First-principles data

HSE06 on r2SCAN+rVV10 geometries run on free-standing Hf0.5Zr0.5O2 slab (parent phase: antipolar orthorhombic Pbca, orientation: (100), cation layers: 6), indexed on a 10.0 × 5.2 × 5.1 Å cell, Hf and Zr in alternate planes, with 4 H2O taken up on each face per 27 Å² cell (remark: this method missed its lab check; some molecules are loosely bound and turn easily; sensitive to the arrangement of H; the k-mesh can miss a band edge) finished: ionisation energy (from the bulk band edge, mean of both faces) = 8.78 eV
HSE06 on r2SCAN+rVV10 geometries run on a free-standing (010) film of 6 cation layers cut from monoclinic (P21/c) HfO2, at -1.5% biaxial strain, bare (remark: this method missed its lab check; the k-mesh can miss a band edge) finished: ionisation energy (from the bulk band edge, mean of both faces) = 9.20 eV
one-shot HSE06 on r2SCAN+rVV10 orbitals and geometries run on slab model of the orthorhombic Pca21 HfO2 (001) surface (free-standing, 6 cation layers), polar axis c, 1×2 cell, with 2 × (OH⁻ added on the positive face and H⁺ added on the negative face), doped with 1 Mg for Hf and 1 O vacancy per 52 Å² cell, dopants in the outermost cation layer at the polarization's positive face (remark: not checked against measurements; sensitive to the arrangement of H; the k-mesh can miss a band edge) finished: ionisation energy (polarization's positive face) = 7.22 eV, ionisation energy (polarization's negative face) = 6.38 eV, electron affinity (polarization's positive face) = 2.16 eV, electron affinity (polarization's negative face) = 1.32 eV, calculated band gap (counting any surface states) = 5.05 eV
one-shot HSE06 on r2SCAN+rVV10 orbitals and geometries run on a free-standing (100) film of 6 cation layers cut from rutile (P42/mnm) SnO2, 2×1 cell, with 2 × (O replaced by NH) on each face per 30 Å² cell (remark: not checked against measurements; sensitive to the arrangement of H; the k-mesh can miss a band edge) finished: ionisation energy (face with the higher vacuum level) = 7.52 eV, ionisation energy (face with the lower vacuum level) = 6.47 eV
one-shot HSE06 on r2SCAN+rVV10 orbitals and geometries run on unsupported 4-cation-layer slab model of the rutile (P42/mnm) GeO2 (110) surface, at +2% biaxial strain, bare (remark: this method missed its lab check; the k-mesh can miss a band edge) finished: ionisation energy (from the bulk band edge, mean of both faces) = 9.24 eV
r2SCAN+rVV10 run on a free-standing (01-12) film of 8 cation layers cut from α (corundum, R-3c) Al2O3, indexed on a 4.8 × 4.8 × 13.0 Å cell, with 1 H2O taken up on each face per 24 Å² cell (remark: the same calculation in HSE06 missed its lab check; sensitive to the arrangement of H; the k-mesh can miss a band edge) finished: ionisation energy (from the bulk band edge, mean of both faces) = 7.05 eV
HSE06 on r2SCAN+rVV10 geometries run on unsupported 3-cation-layer slab model of the rutile (P42/mnm) TiO2 (101) surface, bare (remark: this method missed its lab check; the k-mesh can miss a band edge) finished: ionisation energy (from the bulk band edge, mean of both faces) = 7.59 eV
one-shot HSE06 on r2SCAN+rVV10 orbitals and geometries run on unsupported (-111) nanosheet comprising 6 cationic layers of m-ZrO2 (P21/c), bare, doped with 1 La for Zr and 1 interstitial H per 44 Å² cell, dopants in the outermost cation layer (remark: not checked against measurements; the k-mesh can miss a band edge) finished: ionisation energy (face near the dopants) = 6.42 eV, ionisation energy (far face) = 7.60 eV, electron affinity (face near the dopants) = 1.35 eV, electron affinity (far face) = 2.53 eV, calculated band gap (counting any surface states) = 5.07 eV
r2SCAN+rVV10 run on a free-standing (100) film of 6 cation layers cut from monoclinic (P21/c) ZrO2, with 1 × (O replaced by NH) on each face per 28 Å² cell (remark: not checked against measurements; sensitive to the arrangement of H; the k-mesh can miss a band edge) finished: ionisation energy (mean of both faces) = 6.20 eV, electron affinity (mean of both faces) = 2.10 eV, calculated band gap (counting any surface states) = 4.09 eV
one-shot HSE06 on r2SCAN+rVV10 orbitals and geometries run on c-CeO2(111) (fluorite, Fm-3m, free-standing slab, 5 cation layers), with 7 H2O taken up on each face per 51 Å² cell (remark: this method missed its lab check; some molecules are loosely bound and turn easily; sensitive to the arrangement of H; the k-mesh can miss a band edge) finished: ionisation energy (from the bulk band edge, mean of both faces) = 6.54 eV
one-shot HSE06 on r2SCAN+rVV10 orbitals and geometries run on a free-standing (100) film of 8 cation layers cut from β (C2/m) Ga2O3, indexed on a 12.2 × 3.0 × 5.8 Å cell, bare (remark: not checked against measurements; the k-mesh can miss a band edge) finished: ionisation energy (mean of both faces) = 8.18 eV, electron affinity (mean of both faces) = 4.11 eV, calculated band gap (counting any surface states) = 4.07 eV
one-shot HSE06 on r2SCAN+rVV10 orbitals and geometries run on vacuum-separated Hf0.5Zr0.5O2 (101) slab containing 6 cation planes and constructed from the tetragonal structure (space group P42/nmc), indexed on a 3.6 × 3.6 × 5.2 Å cell, Hf and Zr in alternate planes, bare, doped with 1 Ge for Hf per 45 Å² cell, dopants in the middle layers (remark: not checked against measurements; the k-mesh can miss a band edge) finished: ionisation energy (face with the higher vacuum level) = 7.92 eV, ionisation energy (face with the lower vacuum level) = 7.87 eV, electron affinity (face with the higher vacuum level) = 2.56 eV, electron affinity (face with the lower vacuum level) = 2.50 eV, calculated band gap (counting any surface states) = 5.36 eV